DFT results

Formula; System; Theory; Remark; Result
amorphous InGaZnO4 (cooled at 270 K/ps); "In atom (bonded to 6 O; 3.39 Å from the defect) at interstitial H (charge -1; as a hydroxyl; nearest metals Zn at 2.6 Å, In at 2.6 Å, In at 2.7 Å, Ga at 3.0 Å and In at 3.4 Å)"; HSE06 on r²SCAN geometries; "such values missed their lab check, which had only other elements; a learned potential made the glass; metals trap two of the electrons, and in HSE06 such forms are almost never as stable as charge +1"; quadrupole coupling C_Q of ¹¹⁵In -98 MHz
a-InGaZnO (In:Ga:Zn = 2:1:2); "In atom (bonded to 6 O; 3.40 Å from the defect) at interstitial H (charge +1; as a hydroxyl; nearest metals Zn at 2.5 Å, Zn at 2.6 Å, In at 2.8 Å, Zn at 2.9 Å and Zn at 3.0 Å)"; HSE06 on r²SCAN geometries; "such values missed their lab check, which had only other elements; a learned potential made the glass"; quadrupole coupling C_Q of ¹¹⁵In -168 MHz
a-In-Ga-O (cation ratio In:Ga = 2:1); "In atom (bonded to 6 O; 3.76 Å from the defect) at an O vacancy holding one H (charge -1; as H on metal; the missing O was bonded to 3 In and 1 Ga; nearest metals In at 1.7 Å, Ga at 2.2 Å, In at 2.2 Å, Ga at 2.5 Å and Ga at 3.5 Å)"; LAK on r²SCAN geometries; "such values missed their lab check, which had only other elements; a learned potential made the glass; metals trap two of the electrons, and in HSE06 such forms are almost never as stable as charge +1"; quadrupole coupling C_Q of ¹¹⁵In 63 MHz
a-In-Zn-O (cation ratio In:Zn = 1:5); In atom (bonded to 5 O at 2.11 to 2.29 Å), pristine structure from quench run 2; r²SCAN with semicore states; "such values missed their lab check, which had only other elements; a learned potential made the glass"; quadrupole coupling C_Q of ¹¹⁵In 186 MHz
a-InGaZnO (In:Ga:Zn = 5:1:6); "In atom (bonded to 6 O; to 5 O without the defect; 2.49 Å from the defect) at interstitial H (charge -1; as a hydroxyl; nearest metals In at 2.5 Å, In at 2.6 Å, Zn at 2.6 Å, Zn at 2.7 Å and In at 2.9 Å)"; r2SCAN; "such values missed their lab check, which had only other elements; a learned potential made the glass; it may ionize in a larger cell; metals trap two of the electrons, and in HSE06 such forms are almost never as stable as charge +1; includes a lasting rearrangement of the glass"; "quadrupole coupling C_Q of ¹¹⁵In 153 MHz; field-gradient asymmetry η 0.80"
amorphous In-Ga oxide (In:Ga = 1:1); In atom (bonded to 5 O at 2.05 to 2.19 Å) (the higher in coupling of 2 such), defect-free, quenched sample 3; HSE06 on r²SCAN geometries; "such values missed their lab check, which had only other elements; a learned potential made the glass"; quadrupole coupling C_Q of ¹¹⁵In 275 MHz
a-InGaZnO (In:Ga:Zn = 5:1:3); In atom (bonded to 5 O at 2.07 to 2.17 Å) (the lower in coupling of 2 such), pristine structure from quench run 4; LAK on r²SCAN geometries; "such values missed their lab check, which had only other elements; a learned potential made the glass; the sign means little, as η is near 1"; quadrupole coupling C_Q of ¹¹⁵In 192 MHz
a-InGaZnO (In:Ga:Zn = 2:1:3); "In atom (bonded to 5 O; 3.93 Å from the defect) at an O vacancy holding two H (charge 0; as two H on metals; the missing O was bonded to 1 In, 1 Ga and 2 Zn; nearest metals Ga at 1.9 Å, Zn at 2.1 Å, Zn at 2.1 Å, In at 2.4 Å and Zn at 3.3 Å)"; LAK on r²SCAN geometries; "such values missed their lab check, which had only other elements; a learned potential made the glass"; quadrupole coupling C_Q of ¹¹⁵In -302 MHz
a-InGaZnO (In:Ga:Zn = 4:2:3); "In atom (bonded to 5 O; 1.92 Å from the defect) at an O vacancy (charge 0; the missing O was bonded to 2 In and 1 Ga; nearest metals Ga at 1.6 Å, In at 1.8 Å, In at 1.9 Å, In at 3.1 Å and Ga at 3.3 Å)"; r2SCAN; "such values missed their lab check, which had only other elements; a learned potential made the glass"; "quadrupole coupling C_Q of ¹¹⁵In -131 MHz; field-gradient asymmetry η 0.26"
a-InGaZnO (In:Ga:Zn = 3:1:2); "In atom (bonded to 6 O; 3.22 Å from the defect) at an O vacancy holding one H (charge -1; as H on metal; the missing O was bonded to 3 In and 1 Zn; nearest metals In at 1.7 Å, In at 2.1 Å, In at 2.5 Å, In at 2.7 Å and Zn at 3.7 Å)"; r2SCAN; "such values missed their lab check, which had only other elements; a learned potential made the glass; it may ionize in a larger cell; metals trap two of the electrons, and in HSE06 such forms are almost never as stable as charge +1"; "quadrupole coupling C_Q of ¹¹⁵In 174 MHz; field-gradient asymmetry η 0.64"
a-InGaZnO (In:Ga:Zn = 3:1:1); "In atom (neighbours O at 2.07, 2.10, 2.10, 2.14 and 2.43 Å; nearest metal Ga at 3.38 Å; 2.8 Å from the defect) at interstitial H (charge +1; as a hydroxyl; nearest metals In at 2.5 Å, In at 2.8 Å, In at 2.9 Å, In at 3.1 Å and In at 3.1 Å)"; HSE06 on r²SCAN geometries; "such values missed their lab check, which had only other elements; a learned potential made the glass"; "quadrupole coupling C_Q of ¹¹⁵In 185 MHz; field-gradient asymmetry η 0.71"
amorphous In-Ga oxide (In:Ga = 3:1); In atom (bonded to 6 O at 2.10 to 2.24 Å), defect-free, quenched sample 3; LAK on r²SCAN geometries; "such values missed their lab check, which had only other elements; a learned potential made the glass; the sign means little, as η is near 1"; quadrupole coupling C_Q of ¹¹⁵In 120 MHz
a-In-Zn-O (cation ratio In:Zn = 1:1); In atom (bonded to 6 O at 2.09 to 2.31 Å), pristine structure from quench run 3; r²SCAN with semicore states; "such values missed their lab check, which had only other elements; a learned potential made the glass"; quadrupole coupling C_Q of ¹¹⁵In 226 MHz
amorphous In-Ga-Zn oxide (In:Ga:Zn = 10:1:1); In atom (bonded to 5 O at 2.00 to 2.24 Å), defect-free, quenched sample 1; r2SCAN; "such values missed their lab check, which had only other elements; a learned potential made the glass"; "quadrupole coupling C_Q of ¹¹⁵In 205 MHz; field-gradient asymmetry η 0.64"
a-InGaZnO (In:Ga:Zn = 1:2:1); "In atom (bonded to 6 O; 2.89 Å from the defect) at interstitial H (charge -1; as H on metal; nearest metals Zn at 1.6 Å, In at 1.9 Å, Ga at 2.8 Å, In at 2.9 Å and In at 2.9 Å)"; r2SCAN; "such values missed their lab check, which had only other elements; a learned potential made the glass; usually not the lowest form at this charge"; "quadrupole coupling C_Q of ¹¹⁵In 292 MHz; field-gradient asymmetry η 0.71"
a-InGaZnO (In:Ga:Zn = 4:1:1); "In atom (with a share of the trapped electrons; neighbours O at 2.06, 2.20, 2.25 and 2.38 Å; nearest metal In at 2.92 Å; 1.62 Å from the defect) at an O vacancy holding one H (charge -1; as H on metal; the missing O was bonded to 3 In and 1 Ga; nearest metals In at 1.6 Å, In at 1.7 Å, In at 2.5 Å, In at 3.3 Å and In at 3.4 Å)"; HSE06 on r²SCAN geometries; "such values missed their lab check, which had only other elements; a learned potential made the glass; it may ionize in a larger cell; metals trap two of the electrons, and in HSE06 such forms are almost never as stable as charge +1"; "quadrupole coupling C_Q of ¹¹⁵In -285 MHz; field-gradient asymmetry η 0.36"